{"compound": "BiCoTeO₆", "space_group": "P3̄1c, #163", "method": "r2SCAN", "net moment [μB per atom]": 0.00}
{"compound": "CaAg3Ti4O12", "space_group": "Im-3", "method": "r2SCAN", "net moment [μB per atom]": 0.00}
{"compound": "Mg₁₂Zn₃AlSe₁₆", "space_group": "R3m, #160", "method": "r2SCAN", "net moment [μB per atom]": 0.00}
{"compound": "CaNi5Pt42", "space_group": "C2/m", "method": "r2SCAN", "remark": "the magnetic order is undecided", "net moment [μB per atom]": 0.00}
{"compound": "BaMn₂As₂", "space_group": "I4/mmm, #139", "method": "r2SCAN+rVV10", "net moment [μB per atom]": 0.00}
{"compound": "HfW2O8", "space_group": "P-3m1", "method": "r2SCAN+U", "net moment [μB per atom]": 0.00}
{"compound": "Bi₂O₂SeCl", "space_group": "P4/nmm, #129", "method": "r2SCAN+rVV10", "net moment [μB per atom]": 0.00}
{"compound": "BiSc₃S₆", "space_group": "Ia3̄, #206", "method": "HSE06", "net moment [μB per atom]": 0.00}
{"compound": "AcRu₂Ge₂", "space_group": "P4/nmm, #129", "method": "r2SCAN", "net moment [μB per atom]": 0.00}
{"compound": "RbHf₅N₆", "space_group": "P6₃/mmc, #194", "method": "r2SCAN", "net moment [μB per atom]": 0.00}
{"compound": "Bi₂Se", "space_group": "P3̄m1, #164", "method": "r2SCAN+D4", "net moment [μB per atom]": 0.00}
{"compound": "TaS₂Br₂", "space_group": "C2/m, #12", "method": "r2SCAN", "net moment [μB per atom]": 0.00}
{"compound": "NaTa₇W₁₀Sb₂", "space_group": "P4/mmm, #123", "method": "r2SCAN", "net moment [μB per atom]": 0.00}
{"compound": "KMo₃₅Sb₁₄P₂₈", "space_group": "P6̄, #174", "method": "r2SCAN+rVV10", "net moment [μB per atom]": 0.00}
{"compound": "ordered V₄Ge₀.₅Si₄.₅As₃", "space_group": "P4mm, #99", "method": "r2SCAN", "net moment [μB per atom]": 0.00}
{"compound": "Ca₂AuAs₂", "space_group": "P6̄m2, #187", "method": "r2SCAN", "remark": "the magnetic order is undecided", "net moment [μB per atom]": 0.11}
{"compound": "CsCu₆O₈", "space_group": "Pmmm, #47", "method": "r2SCAN", "remark": "the magnetic order is undecided", "net moment [μB per atom]": 0.03}
{"compound": "Cs2CdZnSc2Se3S3", "space_group": "Amm2", "method": "r2SCAN", "net moment [μB per atom]": 0.00}
{"compound": "Dy₃CdO₂(BH₄)₂Br₄F", "space_group": "P3, #143", "method": "r2SCAN+rVV10", "remark": "4f moments left out", "net moment [μB per atom]": 0.00}
{"compound": "Pt₂GaGeSe₈", "space_group": "C2/m, #12", "method": "r2SCAN+D4", "net moment [μB per atom]": 0.00}
{"compound": "LiPtAsS₂", "space_group": "P2₁, #4", "method": "rev-vdW-DF2", "net moment [μB per atom]": 0.00}
{"compound": "Mo₃₂O₄₇", "space_group": "C2, #5", "method": "r2SCAN+U", "net moment [μB per atom]": 0.00}
{"compound": "HfCo₁₅Ga₁₆", "space_group": "Fm3̄m, #225", "method": "r2SCAN", "net moment [μB per atom]": 0.06}
{"compound": "Hf₅Ga₃", "space_group": "P6₃/mcm, #193", "method": "r2SCAN", "remark": "the magnetic order is undecided", "net moment [μB per atom]": 0.09}
{"compound": "LuScPd", "space_group": "I4₁/amd, #141", "method": "BEEF-vdW", "net moment [μB per atom]": 0.00}
{"compound": "Sc₃NiZn₂N", "space_group": "Fd3̄m, #227", "method": "r2SCAN", "net moment [μB per atom]": 0.00}
{"compound": "Mg₅Cd₂NiO₈", "space_group": "P4/mmm, #123", "method": "r2SCAN+U", "net moment [μB per atom]": 0.00}
{"compound": "AcIrO₃", "space_group": "Pnma, #62", "method": "r2SCAN+rVV10", "net moment [μB per atom]": 0.00}
{"compound": "Ti2TaB6", "space_group": "R-3m", "method": "r2SCAN", "net moment [μB per atom]": 0.00}
{"compound": "Ti3Cu4Sn4", "space_group": "I-42m", "method": "r2SCANh", "net moment [μB per atom]": 0.00}
{"compound": "ordered In₀.₅Al₀.₅F₂", "space_group": "Pnma, #62", "method": "r2SCAN", "net moment [μB per atom]": 0.00}
{"compound": "Na8Al6Si6O25", "space_group": "P23", "method": "r2SCAN", "net moment [μB per atom]": 0.00}